| Formula | Case | Theory | Remark | Result |
|---|---|---|---|---|
| bare InAs(110) surface | Cl atom (in Cl3Hf; bonded to Hf; Cl-Hf 2.29 Å) of the adsorbed product of the step HfCl4 → HfCl3* + Cl*, surface coverage 0.64 nm⁻² | PBEsol ΔSCF on r²SCAN+rVV10 geometries | its lab check passed, but had no case like this; the product may have lower forms | EB(Cl 2p3/2) (adsorbate-free surface E_vac = 0, calibrated to one experimental line) 204.47 eV |
| bare GaN(10-10) | Cl atom (bonded to Ga of the surface) of reacted AlCl3 (split into AlCl2 (on Ga and N) and Cl (on Ga)), coverage 1.01 per nm² | HSE06 ΔSCF on r²SCAN+rVV10 geometries | its lab check passed, but had no case like this; other products may be lower | EB(Cl 2p3/2) (adsorbate-free surface E_vac = 0, calibrated to one experimental line) 202.98 eV |
| (101)-oriented α-cristobalite SiO2 with a single-silanol surface concentration of 4.9 × 10¹⁴ cm⁻² | Cl atom (bonded to W; one of 3 alike) of intact adsorbed WCl5, surface coverage 0.61 nm⁻² | HSE06 ΔSCF on r²SCAN+rVV10 geometries | its lab check passed, but had no case like this; less sure, as electrons probably drifted into a level that the hole pulls down | EB(Cl 2p3/2) (adsorbate-free surface E_vac = 0, calibrated to one experimental line) 204.63 eV |
| pristine (-111) facet of m-HfO2 | Cl atom (bonded to Hf of the surface) of the adsorbed product of the step TiCl3* → TiCl2* + Cl* (earlier: TiCl4 dissociates at its bond to Cl), surface coverage 0.76 nm⁻² | PBEsol ΔSCF on r²SCAN+rVV10 geometries | its lab check passed, but had no case like this; the product may have lower forms | EB(Cl 2p3/2) (adsorbate-free surface E_vac = 0, calibrated to one experimental line) 203.41 eV |
| bare β-Ga2O3(010) | Cl atom (bonded to Ga of the surface) of reacted SiH2Cl2 (split into SiH2 (on O) and 2 × Cl (on Ga)), coverage 0.73 per nm² | PBEsol ΔSCF on r²SCAN+rVV10 geometries | its lab check passed, but had no case like this; the surface is metastable, as it has a lower form; other products may be lower | EB(Cl 2p3/2) (adsorbate-free surface E_vac = 0, calibrated to one experimental line) 204.49 eV |
| pristine (-111) facet of m-ZrO2 | Cl atom (in Cl5W; bonded to W, and to Zr of the surface; one of 2 alike) of reacted WCl6 (split into Cl5W (on O and Zr) and Cl (on Zr)), surface coverage 0.75 nm⁻² | PBEsol ΔSCF on r²SCAN+rVV10 geometries | its lab check passed, but had no case like this; other products may be lower; less sure, as electrons probably drifted into a level that the hole pulls down | EB(Cl 2p3/2) (adsorbate-free surface E_vac = 0, calibrated to one experimental line) 204.40 eV |
| (0001)-oriented wurtzite-phase ZnO, surface-hydroxylated to 5.6 bridging OH groups/nm² | Cl atom (in Cl4Ta; bonded to Ta; Cl-Ta 2.33 Å; one of 2 alike) of reacted TaCl5 (split into Cl4Ta (on O and Zn) and Cl (on Zn)), surface coverage 0.92 nm⁻² | HSE06 ΔSCF on r²SCAN+rVV10 geometries | its lab check passed, but had no case like this; the slab has an unscreened polarization field; the slab's own field lowers the top's lines by roughly 0.2 eV against the substrate's; other products may be lower | EB(Cl 2p3/2) (adsorbate-free surface E_vac = 0, calibrated to one experimental line) 201.90 eV |
| bare Ir(111) | Cl atom (in Cl4W; bonded to W, and to Ir of the surface; one of 3 alike) of the adsorbed product of the step WCl5 → WCl4* + Cl*, coverage 0.98 per nm² | r²SCAN ΔSCF on r²SCAN+rVV10 geometries | its lab check passed, but had no case like this; the product may have lower forms | Cl 2p3/2 binding energy (referenced to the Fermi level, calibrated to one measured line) 198.55 eV |
| bare alpha-Al2O3 (0001) | Cl atom (in C2H6ClSi; bonded to Si) of reacted SiMe2Cl2 (split into C2H6ClSi (on O) and Cl (on Al)), surface coverage 0.73 nm⁻² | PBEsol ΔSCF on r²SCAN+rVV10 geometries | its lab check passed, but had no case like this; other products may be lower | EB(Cl 2p3/2) (adsorbate-free surface E_vac = 0, calibrated to one experimental line) 204.30 eV |
| bare (10-10) β-Si3N4 | Cl atom (bonded to Si of the surface; one of 2 alike) of reacted SiCl4 (split into Cl2Si (on N) and 2 × Cl (on Si)), surface coverage 0.76 nm⁻² | r²SCAN ΔSCF on r²SCAN+rVV10 geometries | its lab check passed, but had no case like this; other products may be lower | EB(Cl 2p3/2) (adsorbate-free surface E_vac = 0, calibrated to one experimental line) 205.26 eV |
| zinc-blende ZnS(110), with one H2S for each top Zn, a third of them split into SH and H | Cl atom (in Cl4Hf; bonded to Hf; Cl-Hf 2.37 Å) of reacted HfCl4 (turned into Cl4H2HfS (with H2S from the slab, on S and Zn)), coverage 0.82 per nm² | r²SCAN ΔSCF on r²SCAN+rVV10 geometries | its lab check passed, but had no case like this; the surface is metastable, as it has a lower form; other products may be lower | EB(Cl 2p3/2) (adsorbate-free surface E_vac = 0, calibrated to one experimental line) 203.87 eV |
| clean Cu(111) | Cl atom (in Cl3Mo; bonded to Mo, and to Cu of the surface; one of 2 alike) of the adsorbed product of the step MoCl4* → MoCl3* + Cl* (earlier: MoCl5 dissociates at its bond to Cl), surface coverage 1.14 nm⁻² | PBEsol ΔSCF on r²SCAN+rVV10 geometries | its lab check passed, but had no case like this; the product may have lower forms | Cl 2p3/2 binding energy (referenced to the Fermi level, calibrated to one measured line) 198.53 eV |
| bare GaAs(110) | Cl atom (bonded to Ga of the surface) of the adsorbed product of the step TiCl4 → TiCl3* + Cl*, coverage 0.74 per nm² | PBEsol ΔSCF on r²SCAN+rVV10 geometries | its lab check passed, but had no case like this; the product may have lower forms | EB(Cl 2p3/2) (adsorbate-free surface E_vac = 0, calibrated to one experimental line) 202.88 eV |
| pristine hexagonal La2O3(0001) | Cl atom (bonded to Mo) of intact adsorbed MoO2Cl2, surface coverage 0.83 nm⁻² | PBEsol ΔSCF on r²SCAN+rVV10 geometries | its lab check passed, but had no case like this; a little less sure, as it converged slowly | EB(Cl 2p3/2) (adsorbate-free surface E_vac = 0, calibrated to one experimental line) 202.99 eV |
| clean Mo(110) | Cl atom (in Cl2W; bonded to W, and to 3 Mo of the surface) of reacted WCl6 (split into Cl2W (on Mo) and 4 × Cl (on Mo)), surface coverage 0.89 nm⁻² | r²SCAN ΔSCF on r²SCAN+rVV10 geometries | its lab check passed, but had no case like this; other products may be lower | Cl 2p3/2 binding energy (referenced to the Fermi level, calibrated to one measured line) 199.84 eV |
| (2×1)-reconstructed Si(100) surface with each dimer atom capped by one F | Cl atom (bonded to Ta; Cl-Ta 2.23 Å) of intact adsorbed TaCl5, surface coverage 0.85 nm⁻² | PBEsol ΔSCF on r²SCAN+rVV10 geometries | its lab check passed, but had no case like this; less sure, as electrons probably drifted into a level that the hole pulls down | EB(Cl 2p3/2) (adsorbate-free surface E_vac = 0, calibrated to one experimental line) 205.63 eV |
| clean bixbyite In2O3(111) surface | Cl atom (bonded to 2 In of the surface) of reacted TaCl5 (split into Cl4Ta (on In and O) and Cl (on In)), surface coverage 0.56 nm⁻² | PBEsol ΔSCF on r²SCAN+rVV10 geometries | its lab check passed, but had no case like this; other products may be lower | EB(Cl 2p3/2) (adsorbate-free surface E_vac = 0, calibrated to one experimental line) 203.44 eV |
| SiO2/Si3N4 stack | added Cl atom (bonded to 2 Si at 2.13 to 2.19 Å with an angle of 102°; 1.9 Å into the amorphous SiO2 from the interface) at an N vacancy with added Cl (charge 0; 1.9 Å into the amorphous SiO2 from the interface) in a stack | r²SCAN ΔSCF on HSE06 geometries | atoms' shifts narrowly missed their lab check; one small model of the interface; atoms move off their sites | XPS binding energy of Cl 2p3/2 from the valence-band edge of amorphous Si3N4, with single-line calibration to experiment 200.65 eV |
| bare InP(110) | Cl atom (in Cl3Si; bonded to Si; Cl-Si 2.06 Å; one of 2 alike) of the adsorbed product of the step Si2Cl6 → SiCl3* + SiCl3* (SiCl3 = trichlorosilyl), coverage 0.68 per nm² | r²SCAN ΔSCF on r²SCAN+rVV10 geometries | its lab check passed, but had no case like this; the product may have lower forms | EB(Cl 2p3/2) (adsorbate-free surface E_vac = 0, calibrated to one experimental line) 204.37 eV |
| clean (101) face of TiO2 in the anatase structure | Cl atom (bonded to Ti of the surface) of reacted SiHCl3 (split into Cl2HSi (on O and Ti) and Cl (on Ti)), surface coverage 0.86 nm⁻² | PBEsol ΔSCF on r²SCAN+rVV10 geometries | its lab check passed, but had no case like this; other products may be lower | EB(Cl 2p3/2) (adsorbate-free surface E_vac = 0, calibrated to one experimental line) 203.25 eV |
| bare Si0.5Ge0.5(100), with buckled dimers (p(2×2)) | Cl atom (in CH3AlCl; bonded to Al, and to Si of the surface) of reacted AlMe2Cl (split into CH3AlCl (on Ge and Si) and CH3 (on Si)), coverage 0.82 per nm² | r²SCAN ΔSCF on r²SCAN+rVV10 geometries | its lab check passed, but had no case like this; one random arrangement of the alloy; other products may be lower | EB(Cl 2p3/2) (adsorbate-free surface E_vac = 0, calibrated to one experimental line) 204.96 eV |
| bare W(110) | Cl atom (bonded to 3 W of the surface; one of 3 alike) of reacted InCl3 (split into In (on W) and 3 × Cl (on W)), coverage 0.88 per nm² | r²SCAN ΔSCF on r²SCAN+rVV10 geometries | its lab check passed, but had no case like this; other products may be lower | Cl 2p3/2 binding energy (referenced to the Fermi level, calibrated to one measured line) 199.59 eV |
| Ru(0001) with a quarter monolayer of atomic oxygen adsorbed at hcp hollows in a (2×2) arrangement | Cl atom (in Cl4W; bonded to W, and to Ru of the surface) of reacted WCl6 (split into Cl4W (on O and Ru) and 2 × Cl (on Ru)), surface coverage 0.99 nm⁻² | RPBE ΔSCF on r²SCAN+rVV10 geometries | its lab check passed, but had no case like this; other products may be lower | Cl 2p3/2 binding energy (referenced to the Fermi level, calibrated to one measured line) 199.12 eV |
| θ-TaN(0001), with a full layer of NH in the places of the next N | Cl atom (in Cl3H2NTa; bonded to Ta; accepting 2 H bonds from N; one of 3 alike) of the adsorbed product of the step N-TaCl4* + NH2 → N-TaCl3(NH2)* + Cl (earlier: TaCl5 binds at N-H and loses Cl as HCl), surface coverage 1.12 nm⁻² | r²SCAN ΔSCF on r²SCAN+rVV10 geometries | its lab check passed, but had no case like this; an idealized termination; the slab is probably too thin, so it may be 0.4 eV off; the product may have lower forms | Cl 2p3/2 binding energy (referenced to the Fermi level, calibrated to one measured line) 198.78 eV |
| bare NiSi (010) substrate (Pnma axes, b < a, c) | Cl atom (bonded to P, and to Ni of the surface; one of 2 alike) of intact adsorbed PCl3, surface coverage 0.89 nm⁻² | r²SCAN ΔSCF on r²SCAN+rVV10 geometries | its lab check passed, but had no case like this; the thin slab distorts; the surface is metastable, as it has a lower form; at best metastable, as a reacted form is lower | Cl 2p3/2 binding energy (referenced to the Fermi level, calibrated to one measured line) 198.35 eV |
| clean Co(0001) | Cl atom (bonded to Ti, and to Co of the surface; one of 2 alike) of intact adsorbed TiCl4, surface coverage 1.19 nm⁻² | PBEsol ΔSCF on r²SCAN+rVV10 geometries | its lab check passed, but had no case like this | Cl 2p3/2 binding energy (referenced to the Fermi level, calibrated to one measured line) 198.42 eV |
| (3NH2 + NH3)/AlN(0001) with one adsorbate on each top-layer Al | Cl atom (in ClF, which has no bond to the surface; bonded to F; accepting 2 H bonds from N) of reacted ClF3 (split into ClF2 (with no bond to the surface) and F (on H)), surface coverage 1.00 nm⁻² | PBEsol ΔSCF on r²SCAN+rVV10 geometries | its lab check passed, but had no case like this; the slab has an unscreened polarization field; the slab's own field lowers the top's lines by roughly 0.55 eV against the substrate's; other products may be lower; less sure, as electrons probably drifted into a level that the hole pulls down | EB(Cl 2p3/2) (adsorbate-free surface E_vac = 0, calibrated to one experimental line) 204.28 eV |